Calculated properties

crystal  case  method  remark  result
amorphous SiO2 with 4.1 OH groups/nm²  C atom (in C11H24N3Zr; bonded to 3 H and N; C-N 1.47 Å; one of 4 alike) of reacted ZrCp(NMe2)3 (turned into C11H24N3Zr (with H from the slab, on O)), coverage 0.69 per nm²  r²SCAN+rVV10  one small patch, and a learned potential made the glass; the surface is metastable, as it has a lower form; other products may be lower  shortest C–H bond 1.09 angstrom; C-H bond length (max) 1.10 angstrom; height z (z = 0 at the top heavy atom of the adsorbate-free surface) -0.8 angstrom
gaseous tetrakis(dimethylamido)hafnium (Hf(NMe2)4)  C atom (bonded to 3 H and N; one of 8 alike), isolated molecule  r²SCAN+rVV10  -  shortest C–H bond 1.09 angstrom; C-H bond length (max) 1.10 angstrom; length of the C–N bond 1.44 angstrom
amorphous InGaZnO4 with 6.9 OH groups/nm²  C atom (bonded to 3 H and Al; C-Al 1.97 Å) of intact adsorbed AlMe2Cl, coverage 0.86 per nm²  r²SCAN+rVV10  one small patch, and a learned potential made the glass; the surface is metastable, as it has a lower form; a bond of the surface opens  shortest C–H bond 1.09 angstrom; C-H bond length (max) 1.10 angstrom; height z (z = 0 at the top heavy atom of the adsorbate-free surface) 0.6 angstrom
β-Si3N4 (0001) with surface densities of 6.0 nm⁻² for NH2 and 6.0 nm⁻² for NH  C atom (in C4H12NSi; bonded to 2 H, N and C; one of 2 alike) of the adsorbed product of the step N-H* + SiH2(NEt2)2 → N-SiH2(NEt2)* + HNEt2, coverage 0.67 per nm²  r²SCAN+rVV10  the product may have lower forms  shortest C–H bond 1.09 angstrom; C-H bond length (max) 1.10 angstrom; length of the C–N bond 1.46 angstrom; interatomic distance between bonded C atoms 1.53 angstrom; height z (z = 0 at the top heavy atom of the adsorbate-free surface) 2.4 angstrom
hydroxyl-terminated α-Al2O3(0001) at a bridging OH coverage of 15.3 nm⁻²  C atom (in C2H5S; bonded to 3 H and C) of the adsorbed product of the step OH* + EtSH → SEt* + H2O, coverage 0.73 per nm²  r²SCAN+rVV10  the product may have lower forms  shortest C–H bond 1.09 angstrom; C-H bond length (max) 1.10 angstrom; interatomic distance between bonded C atoms 1.52 angstrom; height z (z = 0 at the top heavy atom of the adsorbate-free surface) 3.2 angstrom
pristine RuAl(110)  C atom (bonded to 3 H and Al; one of 2 alike) of intact adsorbed AlHMe2, coverage 1.00 per nm²  r²SCAN+rVV10  partly dissociated, with a bond stretched by over 18%; at best metastable, as a reacted form is lower  shortest C–H bond 1.09 angstrom; C-H bond length (max) 1.10 angstrom; length of the C–Al bond 1.98 angstrom; height z (z = 0 at the top heavy atom of the adsorbate-free surface) 3.2 angstrom
Mo(110)-(2×1) with 0.5 ML of O in threefold hollow sites  C atom (in C3H7Cl2Si; bonded to 2 H and 2 C) of reacted Si(nPr)Cl3 (split into C3H7Cl2Si (on O) and Cl (on Mo)), coverage 0.89 per nm²  r²SCAN+rVV10  other products may be lower  shortest C–H bond 1.09 angstrom; C-H bond length (max) 1.11 angstrom; C-C bond length (min) 1.52 angstrom; max. C-C bond distance 1.53 angstrom; height z (z = 0 at the top heavy atom of the adsorbate-free surface) 2.3 angstrom
hydroxylated (-111) surface of monoclinic HfO2 with 2.3 terminal and 2.3 bridging OH groups per nm²  C atom (bonded to 3 H and N; one of 8 alike) of intact adsorbed Zr(NMe2)4, coverage 0.76 per nm²  r²SCAN+rVV10  at best metastable, as a reacted form is lower  shortest C–H bond 1.09 angstrom; C-H bond length (max) 1.10 angstrom; length of the C–N bond 1.47 angstrom; height z (z = 0 at the top heavy atom of the adsorbate-free surface) 1.3 angstrom
bare m-ZrO2(-111) surface  C atom (in C6H18N3Zr; bonded to 3 H and N; C-N 1.46 Å) of reacted Zr(NMe2)4 (split into C6H18N3Zr (on O and Zr) and C2H6N (on Zr)), coverage 0.75 per nm²  r²SCAN+rVV10  other products may be lower  shortest C–H bond 1.09 angstrom; C-H bond length (max) 1.10 angstrom; height z (z = 0 at the top heavy atom of the adsorbate-free surface) 2.0 angstrom
bare Rh(111)  C atom (in C4H13NSi2; bonded to 3 H and Si; one of 4 alike) of reacted SiMe3(NHSiMe3) (split into C4H13NSi2 (on Rh) and 2 × CH3 (on Rh)), coverage 1.01 per nm²  r²SCAN+rVV10  other products may be lower  shortest C–H bond 1.09 angstrom; C-H bond length (max) 1.10 angstrom; length of the C–Si bond 1.86 angstrom; height z (z = 0 at the top heavy atom of the adsorbate-free surface) 3.6 angstrom
bare Cu(111) surface  C atom (bonded to 3 H and I) of intact adsorbed CH3I, coverage 1.14 per nm²  r²SCAN+rVV10  -  shortest C–H bond 1.08 angstrom; C-H bond length (max) 1.09 angstrom; length of the C–I bond 2.18 angstrom; height z (z = 0 at the top heavy atom of the adsorbate-free surface) 3.4 angstrom
gaseous methylhydrazine (MeNHNH2)  C atom (bonded to 3 H and N), isolated molecule  r²SCAN+rVV10  -  shortest C–H bond 1.09 angstrom; C-H bond length (max) 1.10 angstrom; length of the C–N bond 1.45 angstrom
bare Ru(0001)  C atom (in C5H7CuO2; bonded to 3 H and C; C-C 1.50 Å) of the adsorbed product of the step Cu(acac)2 → Cu(acac)* + acac*, coverage 0.99 per nm²  r²SCAN+rVV10  the product may have lower forms  shortest C–H bond 1.09 angstrom; C-H bond length (max) 1.10 angstrom; height z (z = 0 at the top heavy atom of the adsorbate-free surface) 3.6 angstrom
bare NiAl(110)  C atom (bonded to 3 H and N; one of 3 alike) of intact adsorbed NMe3, coverage 1.08 per nm²  r²SCAN+rVV10  -  shortest C–H bond 1.09 angstrom; C-H bond length (max) 1.10 angstrom; length of the C–N bond 1.48 angstrom; height z (z = 0 at the top heavy atom of the adsorbate-free surface) 3.0 angstrom
Si(100)-(2×1), with one H on each dimer atom  C atom (in CH3O; bonded to 3 H and O) of reacted HCHO (turned into CH3O (with H from the slab, on Si)), coverage 0.85 per nm²  r²SCAN+rVV10  other products may be lower  shortest C–H bond 1.09 angstrom; C-H bond length (max) 1.10 angstrom; length of the C–O bond 1.42 angstrom; height z (z = 0 at the top heavy atom of the adsorbate-free surface) 1.9 angstrom
hydroxylated β-Ga2O3(010), with 5.8 terminal OH and 5.8 bridging OH per nm²  C atom (in C6H18HfN3; bonded to 3 H and N; one of 6 alike) of the adsorbed product of the step O-H* + Hf(NMe2)4 → O-Hf(NMe2)3* + HNMe2, coverage 0.73 per nm²  r²SCAN+rVV10  the product may have lower forms  shortest C–H bond 1.09 angstrom; C-H bond length (max) 1.10 angstrom; length of the C–N bond 1.44 angstrom; height z (z = 0 at the top heavy atom of the adsorbate-free surface) 3.1 angstrom
bare W(110) surface  C atom (in C2H5; bonded to 2 H and C, and to 3 W of the surface) of reacted EtI (split into C2H5 (on W) and I (on W)), coverage 0.88 per nm²  r²SCAN+rVV10  other products may be lower  shortest C–H bond 1.12 angstrom; C-H bond length (max) 1.14 angstrom; interatomic distance between bonded C atoms 1.53 angstrom; shortest C–W bond length to the surface 2.30 angstrom; maximum C–W bond distance to the substrate 2.43 angstrom; height z (z = 0 at the top heavy atom of the adsorbate-free surface) 1.7 angstrom
TiSi2(001) (Strukturbericht C54, clean surface)  C atom (bonded to 3 H and C) of intact adsorbed Pt(MeCp)Me3, coverage 0.64 per nm²  r²SCAN+rVV10  the thin slab distorts; the surface is metastable, as it has a lower form; partly dissociated, with a bond stretched by over 18%; at best metastable, as a reacted form is lower  shortest C–H bond 1.09 angstrom; C-H bond length (max) 1.10 angstrom; interatomic distance between bonded C atoms 1.49 angstrom; height z (z = 0 at the top heavy atom of the adsorbate-free surface) 3.0 angstrom
bare Ir(111)  C atom (bonded to 3 H and N; one of 6 alike) of intact adsorbed HfCp(NMe2)3, coverage 0.98 per nm²  r²SCAN+rVV10  -  shortest C–H bond 1.09 angstrom; C-H bond length (max) 1.11 angstrom; length of the C–N bond 1.47 angstrom; height z (z = 0 at the top heavy atom of the adsorbate-free surface) 2.8 angstrom
bare MgO(100)  C atom (bonded to 3 H and N; one of 2 alike) of intact adsorbed SiMe3(NMe2), coverage 0.71 per nm²  r²SCAN+rVV10  -  shortest C–H bond 1.09 angstrom; C-H bond length (max) 1.10 angstrom; length of the C–N bond 1.47 angstrom; height z (z = 0 at the top heavy atom of the adsorbate-free surface) 2.9 angstrom
bare Al(111) surface  C atom (bonded to 3 H and C; one of 2 alike) of intact adsorbed acetylacetone (enol), coverage 0.91 per nm²  r²SCAN+rVV10  -  shortest C–H bond 1.09 angstrom; C-H bond length (max) 1.10 angstrom; interatomic distance between bonded C atoms 1.49 angstrom; height z (z = 0 at the top heavy atom of the adsorbate-free surface) 3.7 angstrom
gaseous pentakis(dimethylamido)tantalum (Ta(NMe2)5)  C atom (bonded to 3 H and N; one of 10 alike), isolated molecule  r²SCAN+rVV10  -  shortest C–H bond 1.09 angstrom; C-H bond length (max) 1.10 angstrom; length of the C–N bond 1.44 angstrom
hydroxylated anatase TiO2(001), with 4.7 terminal OH per nm²  C atom (bonded to 3 H and N; one of 2 alike) of intact adsorbed SiMe3(NMe2), coverage 0.78 per nm²  r²SCAN+rVV10  the real surface's full reconstruction is left out; at best metastable, as a reacted form is lower  shortest C–H bond 1.09 angstrom; C-H bond length (max) 1.10 angstrom; length of the C–N bond 1.49 angstrom; height z (z = 0 at the top heavy atom of the adsorbate-free surface) 1.2 angstrom
gaseous 1,1-dimethylhydrazine (Me2NNH2)  C atom (bonded to 3 H and N; one of 2 alike), isolated molecule  r²SCAN+rVV10  -  shortest C–H bond 1.09 angstrom; C-H bond length (max) 1.11 angstrom; length of the C–N bond 1.45 angstrom
Si0.5Ge0.5(100)-(2×1), with one H on each dimer atom  C atom (in CH3; bonded to 3 H, and to Si of the surface) of reacted GaMe3 (split into C2H6Ga (on Ge) and CH3 (on Si)), coverage 0.82 per nm²  r²SCAN+rVV10  one random arrangement of the alloy; other products may be lower  shortest C–H bond 1.09 angstrom; C-H bond length (max) 1.10 angstrom; length of the C-Si bond to the substrate 1.89 angstrom; height z (z = 0 at the top heavy atom of the adsorbate-free surface) 1.7 angstrom